{"compound": "Ga2Zr", "space_group": "Cmmm", "method": "r2SCAN", "highest phonon energy [meV]": 32}
{"compound": "Sr2Pd6As3", "space_group": "P-62m", "method": "r2SCAN", "highest phonon energy [meV]": 29}
{"compound": "AlPd5Si", "space_group": "P4/mmm", "method": "r2SCAN", "highest phonon energy [meV]": 43}
{"compound": "Al2TaTi3C2", "space_group": "P3m1", "method": "PBEsol + SOC", "highest phonon energy [meV]": 88}
{"compound": "Sc2AsTe", "space_group": "R-3m", "method": "r2SCAN", "highest phonon energy [meV]": 32}
{"compound": "ThCr2Si2-type Ru2BaAs2", "method": "r2SCAN", "highest phonon energy [meV]": 35}
{"compound": "Hf2SnC MAX phase", "space_group": "P63/mmc", "method": "PBEsol + SOC", "highest phonon energy [meV]": 77}
{"compound": "Zr2GeSiTe2", "space_group": "P-4m2", "method": "r2SCAN", "highest phonon energy [meV]": 39}
{"compound": "Ti3Se", "space_group": "Cmcm", "method": "r2SCAN", "highest phonon energy [meV]": 38}
{"compound": "tetragonal WSi2", "method": "PBEsol + SOC", "highest phonon energy [meV]": 57}
{"compound": "CsCl-type RuTi", "method": "r2SCAN", "highest phonon energy [meV]": 48}
{"compound": "YB", "space_group": "R-3m", "method": "r2SCAN", "highest phonon energy [meV]": 80}
{"compound": "L11 CuPt", "method": "r2SCAN", "highest phonon energy [meV]": 30}
{"compound": "AlNiHo", "space_group": "P-62m", "method": "r2SCAN", "highest phonon energy [meV]": 40}
{"compound": "Mg6Cu16Si7-type Ni16Zr6Ge7", "method": "r2SCAN", "highest phonon energy [meV]": 39}
{"compound": "3R-CaSi2", "space_group": "R-3m", "method": "r2SCAN", "highest phonon energy [meV]": 53}